Computed values

HSE06 on r²SCAN geometries predicts that an In atom (bonded to 5 O and 1 H; to 5 O without the defect; 1.94 Å from the defect) at interstitial H (charge -1; as H on metal; nearest metals Zn at 1.8 Å, In at 1.9 Å, Zn at 2.5 Å, Ga at 2.8 Å and In at 3.1 Å) in amorphous InGaZnO4 of low density (5.53 g/cm³) (remark: such values missed their lab check, which had only other elements; a learned potential made the glass; usually not the lowest form at this charge) has a ¹¹⁵In NMR quadrupolar coupling parameter C_Q of -197 MHz.